Simulation summary

We ran WC on orthorhombic PtNiSi2 (Pmn2_1) and found that its density of states within about 0.2 eV of the Fermi level is 0.279 states/eV per atom.